Simulation summary

crystal	space group	system	theory	elastic strain energy [meV/atom]	average in-plane stress (σxx + σyy)/2 (tensile > 0) [GPa]
B6N5P	#8	+2% biaxial strain in the (010) plane, other dimensions held	GFN1-xTB (tight binding)	13.98	15.57